Simulation summary

## UPdGe (space group P-62m)
GGA-PBEsol results
volumetric mass density: 12.29 g/cm^3
average nearest-neighbor distance: 2.731 Å
length of lattice vector a: 6.878 Å
cell length c: 4.127 Å
mean Ge-site bond distance (CN = 12): 2.978 Å

## Ni4SiGe (space group Pmn21)
r²SCAN results
volumetric mass density: 8.338 g/cm^3
average nearest-neighbor distance: 2.321 Å
length of lattice vector a: 3.727 Å
lattice constant b: 5.064 Å
cell length c: 7.080 Å
mean Ni-site bond distance (CN = 13): 2.563 Å